DFT results

Within N12, stannite Cu2HgGeS4 is found to have a calculated maximum gap around the Fermi energy of 0.322 eV and a calculated highest occupied to lowest unoccupied eigenvalue gap of 0.322 eV. As measured, Cu2HgGeS4 (high-temperature orthorhombic, Pmn21) has a band gap of 1.6 eV. A neutral O interstitial in SnZnSe2 [Pmmn] (32-atom cell) was studied in r2SCAN (remark: doubtful: the moment doesn't fit the electron count, so bands are partly filled on this k-mesh), where its total magnetization of the cell equals 0.887 μ_B and its largest local spin magnetic moment μ_spin equals 0.095 μ_B. Within HISS, ordered Mg0.625Zn0.375O [F222] is found to have a calculated maximum gap around the Fermi energy of 5.699 eV and a calculated highest occupied to lowest unoccupied eigenvalue gap of 5.699 eV. Y3ScIn4 [P4/mmm] was studied in MACE-MPA-0 (machine-learned potential), where its enthalpy of formation equals -0.48 eV atom⁻¹. Within rev-vdW-DF2, Sn(Bi) (5-fold site) in Ba2SrPd4Bi3 [C222] (1 out of 9) is found to have a density of electronic states g(E) within roughly 0.4 eV on either side of the Fermi level of 0.495 states/eV per atom. Within PBEsol+DMFT, La2PdRh [Pm] is found to have a long-time d-shell moment in the paramagnet (maximum over sites) of 0.032 μ_B, a maximum equal-time d-shell moment of 1.168 μ_B and a mass enhancement factor of 1.018. Within PBEsol, Vac(Li)× (site 2 of 2) in Cs2Li2ZrSe4 [C222] (supercell size: 36 atoms, reference: pure elements) is found to have a formation enthalpy of 3.06 eV. Within r2SCAN+D3(BJ), a (111)-oriented Ti6Sn2O surface [Fm-3m] (4.8 Å thin film) is found to have a vacuum work function of 4.42 eV. HfTiNb2Ge2 [I4mm] was studied in r2SCAN, where its lattice parameter a equals 3.811 Å, its c-axis length equals 14.54 Å, its volumetric mass density equals 8.765 g/cm^3, its average nearest-neighbor distance ⟨d_NN⟩ equals 2.690 Å and its minimum interatomic distance equals 2.674 Å. Cd(Ag) in NbPd9Ag2 [P4/mmm] (1 out of 4) was studied in HSE06, where its ΔE_sub equals -1.20 eV. a (100)-oriented ZrCoSi3 surface [Cmmm] (7.6 Å thin film) was studied in MGGAC, where its vacuum work function equals 4.69 eV. The (10-11) surface of Au2Sn3 [R-3c] (5.9 Å film) was studied in r2SCAN, where its density of electronic states g(E) within roughly 0.2 eV on either side of the Fermi level equals 0.470 states/eV per atom.